First-principles data

Sn2TeAt2 (space group R-3m); r2SCAN+rVV10; field gradient Vzz (Sn) 0.41 ×10²¹ V/m²; field gradient's asymmetry (Sn) 0.00; field gradient Vzz (Te) 0.31 ×10²¹ V/m²; field gradient's asymmetry (Te) 0.00; field gradient Vzz (At) 13.2 ×10²¹ V/m²; field gradient's asymmetry (At) 0.00
tetragonal Rb2ClF6 (space group I4/mmm); DFT (r2SCAN); field gradient Vzz (Rb) 3.78 ×10²¹ V/m²; field gradient's asymmetry (Rb) 0.00; quadrupole coupling size (Rb) 12.2 MHz; highest NQR line (Rb) 6.10 MHz; field gradient Vzz (Cl) -52.7 ×10²¹ V/m²; field gradient's asymmetry (Cl) 0.00
monoclinic Cs2RbTlO3 (space group C2/m); r2SCAN+rVV10; field gradient Vzz (Rb) -5.75 ×10²¹ V/m²; field gradient's asymmetry (Rb) 0.31; quadrupole coupling size (Rb) 18.6 MHz; highest NQR line (Rb) 9.44 MHz; field gradient Vzz (Tl) 32.2 ×10²¹ V/m²; field gradient's asymmetry (Tl) 0.33
cubic ErMnNi4 (space group F-43m); DFT (r2SCAN); field gradient Vzz (Er) 0.00 ×10²¹ V/m²; field gradient Vzz (Mn) 0.00 ×10²¹ V/m²; field gradient Vzz (Ni) -2.39 ×10²¹ V/m²; field gradient's asymmetry (Ni) 0.00; quadrupole coupling size (Ni) 9.37 MHz; highest NQR line (Ni) 4.69 MHz